[PBEsol ΔSCF on r2SCAN+rVV10 geometries] monoclinic HfO2(-111) fluorinated to 18.3 F atoms/nm², surface Hf atom (bonded to 3 O and 4 F, and to O of the adsorbate; 2.1 Å below the adsorbate-free surface's top heavy atom) beside intact adsorbed hexafluoroacetylacetone (enol), adsorbed at an areal density of 0.76/nm² (remark: its lab check passed, but had no case like this; the surface is metastable, as it has a lower form; a bond of the surface opens; less sure for a transition metal in a compound): XPS chemical shift of Hf 4f7/2 from the substrate component = 1.04 eV